First-principles data

## one NO molecule on freestanding O-doped porous graphene (pore of one missing six-atom ring, 6 substitutional O atoms at the rim), translocation transition state
r2SCAN+rVV10 results
remark: within the noise
imaginary wavenumber along the path with the sheet held still: 20 cm-1